Within HISS, a near-interface Ga dangling bond backed by three As, HfO2 on GaAs(110) (in GaAs, 0.9 Å from interface 2 (lower (110) face of GaAs, against HfO2)) (remark: one site in one model; shallow levels aren't counted) is found to have an equilibrium trap charge state with the Fermi level at Ev of GaAs of 1 e and a charge state with the lowest formation energy for EF at the CBM of GaAs of -1 e.
Within HSE, Ga on As's site near the interface of pseudomorphic Al0.25Ga0.75As on GaAs(001) (z = 4.9 Å into Al0.25Ga0.75As, with z = 0 at interface 1, site surrounded by 1 Al and 3 Ga nearest neighbours) (remark: one site in one model; shallow levels aren't counted) is found to have an equilibrium trap charge state with the Fermi level at Ev of GaAs of 1 e and a charge state with the lowest formation energy for EF at the CBM of GaAs of -2 e.